Simulation summary

formula; space group; case; method; result
orthorhombic PtSi2As2; #59; -; HSE06 with spin-orbit coupling; calculated band gap 1.15 eV
trigonal Cs2SeF6; #164; -; r²SCAN+rVV10; net spin moment 0.00 μB per atom
rhombohedral CaSn2P2; #166; -; DFT-r2SCAN; V/N 24.6 Å³/atom
cubic FeTe2 (iron ditelluride); #205; -; DFT-r2SCAN; "shear modulus 37 GPa; elastic modulus 83 GPa"
As8O11; P1; -; DFT-r2SCAN; calculated E_P at the smallest direct gap 0.07 eV
hexagonal KLiSO4 (potassium lithium sulphate); #173; -; DFT-r2SCAN; net spin moment 0.00 μB per atom
orthorhombic CsTaO2(OH)2; #40; -; DFT-r2SCAN; ΔE_f -2.12 eV atom⁻¹
Zr2Ni3Pt3; P-6m2; -; phonons alone in r²SCAN, at 300 K; electron MFP at room temperature from r²SCAN 35.8 nm
orthorhombic AlVO4 (aluminium orthovanadate); #63; -; DFT-HSE06; calculated minimum direct band gap 4.76 eV
hexagonal Cr2CN; #187; -; DFT-PBEsol; calculated band gap 0.00 eV
orthorhombic Rb2ZnO2; #63; gap: HSE06, wavelength: 589, thickness: 500; r²SCAN with independent particles and HSE06's gap, at 589 nm; "refractive index at 589 nm (for photon energies below the direct gap) 1.85; birefringence at 589 nm (if below the direct band gap) 0.182"
orthorhombic Ca2SiO4 (calcium orthosilicate); #33; -; DFT-r2SCAN; "high-frequency dielectric constant 2.98; frequency of the lowest-lying optical mode 80 cm^-1; highest phonon frequency at Γ with the non-analytical term correction 1009 cm^-1; inverse effective dielectric constant (1/ε_∞ − 1/ε_0) 0.244"
triclinic TaSbBrF7; #1; -; HSE06 with spin-orbit coupling; "conduction-band-edge spin splitting calculated with HSE06 206 meV; bandgap calculated using HSE06 with SOC 4.74 eV; valence-band-edge spin splitting calculated with HSE06 176 meV; difference between the minimum direct gap and the fundamental gap (HSE06+SOC) 0.01 eV; valence-band-edge valley splitting calculated with HSE06 176 meV"
triclinic Ga4P4Se3S13; #1; -; r²SCAN+rVV10; "density 3.05 g/cm³; formation energy ΔE_cp relative to the most competing phases 12 meV/atom"
cubic Ba2TiPoO6; #225; -; DFT-HSE06; V/N 14.6 Å³/atom
hexagonal H3SI; #186; -; the Bethe-Salpeter equation (on r²SCAN's bands); "Bethe-Salpeter binding energy E_b of the first singlet exciton 0.890 eV; splitting between the lowest singlet and the lowest bright exciton 0.000 meV; total oscillator strength of the first bright excitonic transition 22.07 per nm³; oscillator strength of the first bright exciton along its strongest polarization direction 33.1 per nm³; exciton singlet–triplet splitting 335.5 meV"